Simulation summary

## CH(ads) → C(ads) + H(ads) on Ru(0001)
rev-vdW-DF2 results
remark: not checked against measurements
reaction energy for separately adsorbed reactants and products: 0.05 eV

## the reaction Al(CH3CH(CH2)CH3)3F* → Al(CH3CH(CH2)CH3)3* + F* on Al-terminated γ-TiAl(110)
r²SCAN+rVV10//rev-vdW-DF2 results
remark: this method puts whole depositions too far uphill; the slab's lower magnetic state isn't used
reaction energy for separately adsorbed reactants and products: 0.57 eV

## a-SiO2 (4.1 OH/nm²), reaction Ru(acac)2(CO)2 → Ru(acac)2(CO)* + CO (Ru(acac)2(CO)2 = bis(acetylacetonato)dicarbonylruthenium) at a full inhibitor layer of acetic acid (bound by AcOH + OH* → C2H3O2* + H2O; 3.4 per nm²), supercell area of 1.45 nm²
optB88-vdW//r²SCAN+rVV10 results
remark: not checked against measurements; one patch of a glass that a learned potential made; the slab has a lower form
reaction energy from the separated reactants to the adsorbed products: 0.65 eV

## hydroxylated monoclinic ZrO2(-111) with 4.5 bridging OH nm⁻², reaction MoCl5 → MoCl4* + Cl* at a full inhibitor layer of (dimethylamino)trimethylsilane (bound by SiMe3(NMe2) + H* → SiC3H9* + C2H7N; 3.0 per nm²), supercell area of 1.33 nm²
rev-vdW-DF2//r²SCAN+rVV10 results
remark: not checked against measurements; in the adsorbed product the ligand only bridges to the surface
reaction energy from the separated reactants to the adsorbed products: 0.19 eV

## Si(100)-(2×1), with one H on each dimer atom, etch step (*Si)2(*SiH)SiCl + Cl(g) → Si-Cl-Si, with the radical bridging the two atoms whose bond has parted (Cl• breaking the Si-Si dimer bond), 1.18 nm² cell
RPBE//r²SCAN+rVV10 results
remark: not checked against measurements; its electronic state is in doubt; without the halogen atom's spin-orbit coupling
ΔE_rxn (separated reactants → product): -1.01 eV

## AlN(0001) with 75% of the surface Al atoms bearing NH2 and 25% bearing NH3, reaction N-H* + SiMe2(NMe2)2 → N-SiMe2(NMe2)* + HNMe2 (SiMe2(NMe2)2 = bis(dimethylamino)dimethylsilane), supercell area of 1.00 nm²
r²SCAN+rVV10 results
remark: not checked against measurements; includes a surface proton's move; the polar slab has an unscreened field
reaction energy from the separated reactants to the adsorbed products: 0.35 eV
ΔE_rxn (separated reactants → separated products): 0.86 eV
energy of desorption of the volatile product: 0.51 eV

## CH3CH(CH2)NC(CH3)NC(CH2)CH2(a) → CH3C(N)NC(CH2)CH2(a) + CH3CHCH2(a) on the copper (111) surface
r²SCAN+rVV10//rev-vdW-DF2 results
remark: not checked against measurements
reaction energy for separately adsorbed reactants and products: 0.53 eV

## reaction Mo((CH3)3CN)2(N(CH3)2)2* → Mo(CH3C(CH2)(CH3)N)((CH3)3CN)(N(CH3)2)2* + H* on Mo(111)
r²SCAN+rVV10//rev-vdW-DF2 results
remark: this method puts whole depositions too far uphill
reaction energy for separately adsorbed reactants and products: -0.33 eV